Simulation summary

HSE06 run on MgCu2GeS3Se (Cm) finished: lattice constant a = 7.809 Å, lattice constant b = 7.782 Å, lattice constant c = 6.578 Å, density = 4.098 g/cm³, mean distance to the nearest neighbour = 2.298 Å, mean distance from Ge to its 4 nearest neighbours = 2.268 Å
PET-OMat-S (machine-learned potential) run on Cd5ZnS2Te4 (P1), point defect Sb_Te (site 3 of 4), 1 in every 8 substituted finished: substitution energy = 1.4 eV